Computed values

With r²SCAN, we obtain for Rb3La3NpO8 [R-3m] a saturation magnetic polarisation Js of 0.11 T. Calculations on ZrCoIn [P-62m] with r²SCAN yield a V/N of 17.7 Å³/atom. With r²SCAN, we obtain for Sc5IrAu2 [Pbam] an abs. cross section per particle volume (small sphere in water, 400–700 nm) of 17 μm²/μm³ and an abs. cross section per particle volume (small sphere in water, 700–1350 nm) of 5.9 μm²/μm³. Calculations on Rh3In [I4/mmm] with r²SCAN yield a modulus of rigidity of 86.7 GPa, an E of 229 GPa, a Poisson coefficient of 0.32, a calculated density of 11.7 g/cm3, a bulk modulus (K) of 215 GPa and an A^U of 0.43. Calculations on CaFeRuB2 [I-4m2] with r²SCAN yield a lightness in the CIE L*a*b* color space of 68, a color coordinate a* of -1, a CIELAB b* of 4 and a CIE 1976 a,b chroma of 4. With r²SCAN, we obtain for YScMg2 [P4/mmm] an interband ε2 at 0.5 eV of 35, an interband ε2 at 0.75 eV of 21, an interband ε2 at 1 eV of 16, an interband ε2 at 1.25 eV of 19, an interband ε2 at 1.5 eV of 21 and an interband ε2 at 2 eV of 16. With r2SCAN+rVV10, we obtain for RbPb3Br7 [C2/m] an average QTAIM atomic volume of Rb of 30.9 Å³, an average QTAIM atomic volume of Pb of 25.1 Å³ and an average QTAIM atomic volume of Br of 37.7 Å³. Calculations on Ra3Np2N6 [I4/mmm] with r²SCAN yield an average QTAIM atomic volume of Ra of 28.5 Å³, an average QTAIM atomic volume of Np of 18.3 Å³ and an average QTAIM atomic volume of N of 15.8 Å³. With r²SCAN, we obtain for SrCo6Ga12 [R-3m] a magnitude of e²qQ/h at the Co site of 9.48 MHz and a highest ν_NQR(Co) of 1.92 MHz. With r²SCAN, we obtain for ThIrAl [P-62m] an Al 3p electron count per atom (filled states) of 2.0 and an occupied Al 3p band center relative to the Fermi level of -2.90 eV. With r²SCAN, we obtain for NbV2B4 [Immm] an interband ε2 at 3 eV of 14 and an interband ε2 at 5 eV of 10. Calculations on Co5Ga2As [Pbam] with r²SCAN yield a net magnetic moment μ of 0.00 μ_B/atom. Calculations on La2NiPt3Ge4 [P-4m2] with r²SCAN yield a lightness in the CIE L*a*b* color space of 72, a color coordinate a* of 3, a CIELAB b* of 1 and a CIE 1976 a,b chroma of 3. Calculations on RbBa2PuI8 [P2/m] with r2SCAN+U yield a minimum Pu–I interatomic distance of 3.10 angstrom, a minimum Ba–I interatomic distance of 3.38 angstrom and a minimum Rb–I interatomic distance of 3.53 angstrom. With r2SCAN+rVV10, we obtain for La4AsSeS2 [P2/m] an interband ε2 at 3 eV of 4.2 and an interband ε2 at 5 eV of 5.3. With r2SCAN+rVV10 shifted to the HSE06 gap, we obtain for Cs2Hg6S7 [P4_2nm] a calculated absorption onset energy minus bandgap of 0.05 eV, a direct optical absorption onset E_onset at 10 μm⁻¹ of 2.75 eV, an α at 589 nm (direct transitions only) of 5.6 per μm and an ideal solar cell efficiency for a 0.5 μm thick absorber with direct absorption only of 28.8 %.